Calculated properties

SCAN+rVV10 predicts that rhombohedral ZnIn2TiO6 [R3] has a calculated Eg of 2.83 eV. DFT (r2SCAN) predicts that Cs2RbIrCl6 [Fm-3m] has a conduction-band effective mass of 0.82 m0. HSE06+D3(BJ) gives monoclinic Sb4Se4TeS [P2/m] a mean atomic volume of 25.7 Å3/atom. DFT (PBEsol) predicts that tetragonal Pd5AuCu2 [I4/mmm] has a D(E) averaged from about 0.2 eV below to about 0.2 eV above EF of 0.895 states/eV per atom, a Voigt–Reuss–Hill shear modulus of 54.31 GPa, a VRH-averaged elastic modulus E of 148.8 GPa, an elastic modulus C11 of 284.2 GPa, an elastic modulus C12 of 117.2 GPa and an elastic modulus C13 of 171.2 GPa. r2SCAN+SOC predicts that monoclinic In2Sn2IBr5 [Cm] has an excess enthalpy over a mechanical mixture of C2/m InSnI3 and C2/m InSnBr3 of 2.633 meV/atom. MACE-MPA-0 (machine-learned potential) gives NaBiZr2O6 [Imm2] a mean atomic volume of 13.9 Å3/atom. DFT (LDA) predicts that tetragonal La2Co2SnSi [P4mm] (remark: doubtful: it includes the strain energy of another functional's geometry) has a formation energy of -0.51 eV per atom. PET-OMat-S (machine-learned potential) predicts that Zr6Cr3Ir2Pt [Cmmm] has a mean atomic volume of 17.6 Å3/atom. SevenNet-0 (machine-learned potential) gives Mn2FeAl3 [P4/mmm] (+6.75% shear strain between [001] and [110]) a strain-induced change in total energy of 18.36 meV/atom and a tangential stress of 7.038 GPa. hybrid DFT (HSE06) predicts that trigonal Ba2PbS3 [P-3m1] has a calculated Eg of 2.79 eV. HSE12s predicts that trigonal InAl5P4Bi2 [P3m1] has a calculated Eg of 0.00 eV. DFT (r2SCAN) gives rhombohedral Sn2GeSi [R3m] (+3% biaxial strain in the (0001) plane) a strain-induced change in total energy of 19.56 meV/atom and a mean in-plane stress (negative in compression) of 3.665 GPa. MS-B86bl predicts that Sr2Ca2Ru4SiGe3 [I4mm] (+2.4% biaxial strain in the (001) plane, other dimensions held) has a D(E) averaged from about 0.4 eV below to about 0.4 eV above EF of 0.376 states/eV per atom. DFT (r2SCAN) predicts that orthorhombic Ag2HgGeSe2Te2 [Fmm2] (-3% uniaxial strain along [100]) has a mean atomic volume of 29.2 Å3/atom. DFT (r2SCAN) predicts that TiReSn2S8 [C2/m] has an average of the 6 shortest interatomic distances from the Ti site of 2.450 Å. DFT (PBEsol) gives rhombohedral MgCN2 [R-3m] a lowest zone-centre optic mode frequency (negative when imaginary) of 255.1 cm^-1. DFT (r2SCAN) predicts that BaScSe2F [P4/mmm] has a density ρ of 4.990 g/cm3, a ⟨dNN⟩ of 2.583 Å, a unit-cell edge length a of 5.358 Å, a unit cell dimension c of 4.164 Å and an average of the 2 shortest interatomic distances from the Se site of 2.679 Å. DFT (r2SCAN) gives Al2BP3 [P3m1] (at 4.5 GPa) (remark: without LO-TO splitting) a highest optical phonon frequency at Γ of 733 cm^-1. DFT (PBEsol) predicts that monoclinic Mg2PbSnTe4 [P2/m] has a mean atomic volume of 29.2 Å3/atom. DFT (r2SCAN) gives monoclinic Mg4TaNbN6 [Cm] a calculated Eg of 3.19 eV. QSGW predicts that cubic Ba2AlTaO6 [Fm-3m] (on the lattice of Sr2AlTaO6) has a calculated Eg of 6.41 eV. MEAM (force field) gives NiTi [P21/m] (+3.6% shear strain between [100] and [010]) (remark: doubtful: it relaxed to a cell whose proportions differ from the given one's by over 8%) a lowest zone-centre optic mode frequency (negative when imaginary) of 196.8 cm^-1. PET-OMAD-S (machine-learned potential) gives zinc-blende AlAs (at 6 GPa) a vL (polycrystal) of 5.972 km/s, an aggregate shear-wave velocity VS of 2.992 km/s and a Debye temperature (elastic) of 360.8 K. Experimentally, AlAs (F-43m) at ambient pressure has a longitudinal speed of sound of 5.7 km/s (approximate, derived from GaAs/AlAs superlattice line frequencies with elastic model, along growth axis, Raman folded acoustic phonons) and a Debye temperature of 416 K (single crystal). DFT (r2SCAN) gives orthorhombic PdNi2AgSn2 [Cmmm] (+1.6% biaxial strain in the (100) plane) a maximum distance from Pd to its first-shell neighbors of 2.716 Å and a strain perpendicular to the (100) plane of -1.766 %.